First-principles data

Task: estimate the DFT (r2SCAN) result for Ag2ZnSiSe4 (space group I-4).
Answer: theoretical band gap 1.39 eV